r2SCAN+D3(BJ) run on LuTiNO2 (space group I2_12_12_1), on the lattice of LaTiNO2 (remark: without LO-TO splitting) finished: highest optical phonon frequency at Γ = 791 1/cm
SevenNet-0+D3(BJ) (machine-learned potential) run on Ba2HfS4 (space group I4/mmm), -2.25% biaxial strain in the (001) plane finished: energy relative to the unstrained structure = 11.45 meV atom⁻¹, mean in-plane normal stress in the tension-positive convention = -3.196 GPa
PET-OMat-S+D3(BJ) (machine-learned potential) run on HfTi2SiC4 (space group P3m1), +1.6% biaxial strain in the (0001) plane finished: energy relative to the unstrained structure = 2.831 meV atom⁻¹, mean in-plane normal stress in the tension-positive convention = 2.243 GPa
r2SCAN meta-GGA run on Ba4CoCuO6 (space group C2/m) finished: maximum site-projected spin moment = 1.685 Bohr magnetons